Calculated properties

We ran GGA-PBE on β-InCl and found that its calculated density is 3.98 g/cm^3 and its cohesion energy is 2.74 eV per atom. In the lab, it shows a density of 4.18 g/cm³ (red form). In the lab, InCl (P213) shows a cohesive energy of 2.95 eV per atom.
When TaRhGe in No. 62 is calculated with GGA-PBE, the volume per atom is 15.6 Å3/atom.
When HgSnF8 in P-1 is calculated with optB86b-vdW, the E_f is -1.67 eV per atom.
When hexagonal NiSe in No. 194 is calculated with r²SCAN, the G is 42 GPa and the tensile modulus is 110 GPa.
We ran r²SCAN on Y2RhTl8 in No. 123 and found that its bulk elastic modulus is 60 GPa.
We ran GGA-PBE on La5Tl3Br in No. 193 and found that its E_f is -0.64 eV per atom.
When K2MgSn in No. 63 is calculated with HSE06 under pressure (with r2SCAN's cells and pressures), the HSE06 band gap volume deformation potential is -2.37 eV and the volume deformation potential aV of the smallest direct HSE06 gap is -1.85 eV.
We ran r²SCAN on the (100) Y3Zn surface in No. 221 and found that its surface energy per unit area is 0.87 J m⁻².
We ran HSE on AlHTe in P213 and found that its calculated energy band gap is 3.62 eV.
When VSiB in No. 63 is calculated with GGA-PBE, the calculated density is 4.92 g/cm^3, the cohesion energy is 5.98 eV per atom and the electronic density of states at the Fermi level N(EF) is 0.22 per eV per atom.
We ran r²SCAN on Mn5FeC3 in No. 10 and found that its calculated density is 6.52 g/cm^3, its ΔE vs. competing phases is 31 meV atom⁻¹, its cohesion energy is 4.88 eV per atom and its electronic density of states at the Fermi level N(EF) is 0.41 per eV per atom.
We ran r2SCAN+U+rVV10 on PdCrCl6 in No. 5 (remark: the magnetic order is undecided) and found that its magnetic moment per atom is 0.25 Bohr magnetons per atom.
When NaY2CuSn2 in P3m1 is calculated with GGA-PBEsol, the calculated density is 6.03 g/cm^3 and the electronic density of states at the Fermi level N(EF) is 0.18 per eV per atom.
We ran PBE+U on Cr2VWO8 in No. 71 and found that its volume per atom is 10.6 Å3/atom.
We ran r²SCAN on SrRhSi in P4/nmm (no spin) and found that its G is 32 GPa and its tensile modulus is 76 GPa.
When AgAuF4 in No. 71 is calculated with r²SCAN, the magnetic moment per atom is 0.00 Bohr magnetons per atom.
When EuMg2N2 in P-3m1 is calculated with r²SCAN, the E_f is -0.92 eV per atom.
We ran a learned potential, on a structure that the potential relaxed and DFT didn't on Ti5As6 in No. 162 and found that its MLIP-relaxed volume (no DFT relaxation) is 18.48 Å3/atom, its formation energy from a machine-learning potential on its own relaxed structure without DFT relaxation is -0.833 eV per atom and its ΔE_MLIP vs. competing phases (MLIP-relaxed, not DFT-relaxed) is 69 meV atom⁻¹.
We ran r²SCAN on Re6SiB2 in No. 60 and found that its G is 118 GPa and its tensile modulus is 321 GPa.
When Mn3O5 in No. 15 is calculated with r2SCAN+U+rVV10, the E_f is -1.91 eV per atom.
When TeO2 in No. 7 is calculated with r²SCAN, the magnetic moment per atom is 0.00 Bohr magnetons per atom.
We ran r²SCAN on LiMnNiSi in No. 216 and found that its volume per atom is 11.8 Å3/atom.
We ran GGA-PBE on HfIrSn in No. 189 and found that its magnetic moment per atom is 0.00 Bohr magnetons per atom.
We ran GGA-PBE on BaCaY2O5 in No. 63 and found that its calculated direct band gap is 3.33 eV.
We ran r2SCAN+U on Ba3TiTc2O9 in Amm2 and found that its volume per atom is 13.0 Å3/atom.
We ran DD-RSH-CAM with spin-orbit coupling on CdBe4Te5 in No. 82 and found that its calculated energy band gap is 2.82 eV.
When LiMg6GaO8 in No. 225 is calculated with HSE, the calculated density is 3.97 g/cm^3 and the ΔE vs. competing phases is 11 meV atom⁻¹.
We ran r²SCAN on NiBeB in No. 62 and found that its magnetic moment per atom is 0.00 Bohr magnetons per atom.
When MnTcO3 in No. 148 is calculated with r2SCAN+U+rVV10, the E_f is -1.86 eV per atom.
We ran r²SCAN on wolframite-type MnWO4 and found that its E_f is -2.30 eV per atom. In the lab, it shows a formation enthalpy of -312.5 kcal/mol (298 K, combustion calorimetry).
When Lu2Ni6B in Fm-3m is calculated with GGA-PBE, the E_f is -0.46 eV per atom.
We ran GGA-PBE on Fe2Hf3Ta2O13 in No. 8 and found that its volume per atom is 13.6 Å3/atom.